DFT results

With LDA, we obtain for Sb2S2Se [#160] an energy of formation of -0.32 eV/atom.